DFT results

PbSeS (space group Ima2) was studied in r2SCANh, where its calculated E_gap equals 0.61 eV.
Within HSE06 hybrid DFT, LiAlO2 (space group Pnma) is found to have a calculated E_gap of 8.28 eV.